LDA predicts that PbSi₂N₄ [I4̄2d, #122] has a calculated E_gap of 1.03 eV.

PBEsol predicts that the Mn-Cd-Al compound MnCd₂Al [Fm3̄m, #225] (remark: without LO-TO splitting) has a highest phonon wavenumber at q = 0 (without LO–TO splitting) of 204 cm^-1.